4H-SiC [P63mc], interstitial As / r2SCAN with HSE06 band edges (remark: a lower state may be missing; the guest may have taken a host atom's site) / zero phonon line (electron capture at charge +2) 1.64 eV / relaxation energy (electron capture at charge +2) 0.46 eV / mean phonon energy (electron capture at charge +2) 71 meV / lower bound on the Huang Rhys factor (electron capture at charge +2) 6.5 / classical barrier to nonradiative capture (electron capture at charge +2) 0.76 eV / emission width at 300 K (electron capture at charge +2) 0.45 eV
Al7 B1 N8 [Cm], tantalum incorporated on the boron sublattice, ordered alloy / DD-RSH-CAM / zero phonon line (hole capture at charge +1) 3.49 eV / relaxation energy (hole capture at charge +1) 0.90 eV / mean phonon energy (hole capture at charge +1) 85 meV / lower bound on the Huang Rhys factor (hole capture at charge +1) 10.5 / classical barrier to nonradiative capture (hole capture at charge +1) 1.87 eV / emission peak if radiative (hole capture at charge +1) 2.59 eV
tetragonal GeO₂, carbon incorporated on the germanium sublattice / HSE / zero phonon line (electron capture at charge +1) 3.08 eV / relaxation energy (electron capture at charge +1) 1.29 eV / mean phonon energy (electron capture at charge +1) 74 meV / lower bound on the Huang Rhys factor (electron capture at charge +1) 17.4 / classical barrier to nonradiative capture (electron capture at charge +1) 0.62 eV / emission peak if radiative (electron capture at charge +1) 1.79 eV
hafnium oxide HfO₂ [Pca2₁], barium incorporated on the hafnium sublattice / HSE / zero phonon line (electron capture at charge -1) 4.62 eV / relaxation energy (electron capture at charge -1) 1.44 eV / mean phonon energy (electron capture at charge -1) 70 meV / lower bound on the Huang Rhys factor (electron capture at charge -1) 20.6 / classical barrier to nonradiative capture (electron capture at charge -1) 1.74 eV / emission peak if radiative (electron capture at charge -1) 3.17 eV
sinoite (Si₂ON₂), phosphorus incorporated on the nitrogen sublattice / r2SCAN with HSE06 band edges / zero phonon line (hole capture at charge -2) 5.43 eV / relaxation energy (hole capture at charge -2) 2.76 eV / emission width at 300 K (hole capture at charge -2) 0.94 eV
ordered PbZr₀.₅Ti₀.₅O₃ [R3m], copper incorporated on the titanium sublattice / r2SCAN with HSE06 band edges (remark: this method missed its lab check on levels) / zero phonon line (electron capture at charge -1) 2.40 eV / relaxation energy (electron capture at charge -1) 0.90 eV / mean phonon energy (electron capture at charge -1) 64 meV / classical barrier to nonradiative capture (electron capture at charge -1) 0.63 eV / emission width at 300 K (electron capture at charge -1) 0.61 eV
YAl3N4 [Cm], C on N's site, an ordered alloy, on the 2a site with 2 Al + 2 Y neighbours at a mean 1.99 Å / DD-RSH-CAM (remark: this method missed its lab check on levels) / zero phonon line (hole capture at charge -1) 2.63 eV / relaxation energy (hole capture at charge -1) 0.57 eV / mean phonon energy (hole capture at charge -1) 71 meV / lower bound on the Huang Rhys factor (hole capture at charge -1) 8.1 / classical barrier to nonradiative capture (hole capture at charge -1) 1.85 eV / emission peak if radiative (hole capture at charge -1) 2.06 eV
cubic BN, tantalum incorporated on the boron sublattice / r2SCAN with HSE06 band edges / zero phonon line (electron capture at charge +2) 3.11 eV / relaxation energy (electron capture at charge +2) 0.49 eV / mean phonon energy (electron capture at charge +2) 131 meV / lower bound on the Huang Rhys factor (electron capture at charge +2) 3.7 / classical barrier to nonradiative capture (electron capture at charge +2) 3.52 eV / emission width at 300 K (electron capture at charge +2) 0.60 eV